Calculations on a complex of interstitial H and Mg on the Hf site in HZO (Pc, No. 7) (total magnetization (μB): 0 for q = +1, 1 for q = 0) with r2SCAN (remark: one charge is never the lowest (negative U); one vibration describes it poorly; from an extrapolated curve; such barriers missed their lab check, and real ones can be far lower) yield a ΔE_b for electron capture, q = +1 (classical, from potential energy curves along the configuration coordinate) of 0.00 eV and a non-radiative electron-capture barrier by Marcus theory, starting from charge state +1 of 0.05 eV.
With r²SCAN+rVV10, we obtain for a gain peak (mostly the antisymmetric Ge-H stretch of GeH3 bonded to Ge) in the infrared difference spectrum (after less before, reacting groups only, field normal to the surface, 20 cm-1 line width) of the step GeH4(g) → GeH3* + H* (at the two atoms of one dimer (bare Ge and bare Ge)) on (2×1) reconstruction of clean Ge(001) (cell area 2.6 nm²) (remark: the product may have lower forms) a harm. freq. of 2142 cm-1.
Calculations on Pd solute at the Σ17 (530)[001] symmetrical tilt GB in bcc Mo (most stable site, solute coverage of 1 atom per 0.87 nm²) with r2SCAN yield a smallest Pd-Mo spacing around the Pd solute of 2.52 angstrom, a QTAIM charge of the Pd solute of -0.97 e and a Voronoi cell volume of the Pd solute of 16.3 Å^3.
With harmonic transition-state theory on r²SCAN+rVV10//rev-vdW-DF2, we obtain for the dissociation of adsorbed Hf(NH₂)F₃ into adsorbed Hf(NH)F₃ and H on the Hf/N-terminated HfN(100) surface (remark: the same calculation in rev-vdW-DF2 missed its lab check on barriers; the barrier may be too low, as DFT didn't follow the whole path) a log10(k_f/s⁻¹) at 200 °C of 5.0, a log10(k_f/s⁻¹) at 300 °C of 6.5, a log10(k_f/s⁻¹) at 400 °C of 7.5 and a base-10 logarithm of the per-site reverse rate constant in s⁻¹ at 300 °C and unit coverages of -0.6.
With HSE06, we obtain for Au on the Al site in aluminum nitride (charge 0, spin 1, about C1 symmetry, nucleus: N with 3 Al at 1.83 to 1.88 Å and 1 Au at 2.12 Å, 2.12 Å from the atom with the most spin) an isotropic hyperfine parameter A_iso of ¹⁴N of 4.19 MHz, an axial part b of the ¹⁴N hyperfine interaction (A∥ = a_iso + 2b) of 4.47 MHz, a C_Q(¹⁴N) of 2.63 MHz, a η_EFG of 0.18, a spin density integrated over the atom's Voronoi cell of 0.207 electrons and a local s-channel spin population (PAW-sphere projection) of 0.006 electrons.
With r2SCAN, we obtain for Hf at the coincidence interface of Mo(110) with O-terminated α-quartz SiO2(0001) (most stable site, one solute atom per 1.19 nm², matched at 17:6 surface cells, rotated by 4.7°, SiO2 strained by -0.9% and -4.3%) (remark: an idealized interface, with no sites tried inside the SiO2; the partner has distorted) a smallest Hf-O spacing around the Hf solute of 2.16 angstrom, a smallest Hf-Mo spacing around the Hf solute of 2.78 angstrom, a smallest Hf-Si spacing around the Hf solute of 2.86 angstrom, a QTAIM charge of the Hf solute of 1.70 e and a Voronoi cell volume of the Hf solute of 15.1 Å^3.
Calculations on an N atom (bonded to 3 Si at 1.75 to 1.77 Å; 5.9 Å from the defect's centre; 0.9 Å into the 4H-SiC from the interface) at interstitial H (charge -1; 3.5 Å into the amorphous SiO2 from the interface) in a stack of 4H-SiC(112̄0) surface covered with nitrided SiO₂ with r²SCAN ΔSCF on HSE06 geometries (remark: atoms' shifts narrowly missed their lab check; one small model of the interface) yield a N 1s BE (vs. 4H-SiC VBM, calibrated to one measured line) of 396.18 eV.
With RPBE, we obtain for interstitial H at the coincidence interface of Al-terminated θ-CuAl2(001) with Ta-terminated WC-type TaN(0001) (one solute atom per 1.08 nm², matched at 3:15 surface cells, rotated by 15°, TaN strained by 0.1% and -3.7%) (remark: the same calculation in r2SCAN missed its lab check; an idealized interface, with no sites tried inside the TaN; the conductor would break within itself first; the fracture surfaces are metastable) a change in Griffith work of interfacial separation per solute atom (Rice-Wang, negative if embrittling), solute on the TaN fracture surface of -1.36 eV.
Calculations on the N_O defect near the interface of SiO₂ with the polar faces of Al₀.₂₅Ga₀.₇₅N (2.2 Å into a-SiO₂ from interface 1, where SiO₂ meets the metal-polar (0001) face of Al₀.₂₅Ga₀.₇₅N, site with 2 bonds to Si) with r2SCAN (remark: one site in one model; the same calculation in HSE06 missed its lab check) yield an energy of the +1/0 transition level relative to the valence-band edge of Al₀.₂₅Ga₀.₇₅N of 0.33 eV.
Calculations on a Cl atom (in Cl3Mo; bonded to Mo) of reacted MoCl5 (split into Cl3Mo (on Si and Ti) and 2 × Cl (on Ti)) on bare TiSi₂ (001) substrate (C54 phase) (adsorbate coverage of 0.64 per nm²) with r²SCAN+rVV10 (remark: the thin slab distorts; the surface is metastable, as it has a lower form; may be in another magnetic state; other products may be lower) yield a d(Cl–Mo) of 2.35 angstrom and a z − z(top heavy atom of the adsorbate-free surface) of 3.8 angstrom.
With binary-encounter-Bethe (BEB) theory on G0W0 levels//ωB97X-D3(BJ), we obtain for gaseous MoCl5(SMe2) (name: pentachloro(dimethyl sulfide)molybdenum) (remark: not checked against measurements) a maximum of the total ionization cross section σ_ion(E) for electron collisions of 33.1 Å² and an electron energy at the ionization cross section maximum of 68 eV.
Calculations on the gas-phase oxidative addition RhCl(CO) + PH3 → RhH(PH2)Cl(CO) with ωB97M-V//ωB97X-D3(BJ) yield an Eckart tunnelling correction κ at 100 °C for the highest transition state in the singlet channel of 1, an Eckart tunnelling correction κ at 200 °C for the highest transition state in the singlet channel of 1, an Eckart tunnelling correction κ at 300 °C for the highest transition state in the singlet channel of 1 and an Eckart tunnelling correction κ at 400 °C for the highest transition state in the singlet channel of 1.
Calculations on interstitial Mo in rhombohedral BaTiO3 (R3m) with G0W0 from r²SCAN + r²SCAN relaxation energies (remark: a lower state may be missing; less sure for a partly filled d or f shell; an unsure finite-size correction; the host's gap is unsure; the guest may have taken a host atom's site; not converged with the cell's size; not checked against measurements) yield an ε(6+/5+) − E_v of 2.17 eV.
With r²SCAN+rVV10 on rescaled r²SCAN geometries, we obtain for Br bound to the Si vacancy in hexagonal pentatitanium trisilicide (P6₃/mcm, No. 193) (remark: not checked against measurements) a base-10 logarithm of the number of vacancies per host atom needed to bind half of the bromine atoms at 100 °C of -29.1, a base-10 logarithm of the number of vacancies per host atom needed to bind half of the bromine atoms at 400 °C of -16.7 and a base-10 logarithm of the number of vacancies per host atom needed to bind half of the bromine atoms at 800 °C of -10.9.
With rev-vdW-DF2, we obtain for the band of the antisymmetric Si-N stretch of NH bonded to two Si (2 modes per cell) at the reacting site before the step N-H* + HfBr4 → N-HfBr3* + HBr on β-Si3N4(0001) with 6.0 NH2 and 6.0 NH per nm² (1.5 nm² cell) (remark: not checked against measurements; less sure, as it couples to atoms that were held) an absolute IR intensity A per cell (E-field perpendicular to the surface) of 5.2 km/mol.
With r²SCAN-D4/SMD//B3LYP-D4 with no outer waters and a literature proton hydration energy, we obtain for the aqueous half-reaction [TiCl4(H2O)2] + e⁻ ⇌ [TiCl4(H2O)2]⁻ (remark: the same calculation in ωB97M-V/SMD missed its lab check; the method's mean absolute error on like measurements is 0.26 V) a standard reduction potential vs. SHE of -0.15 V.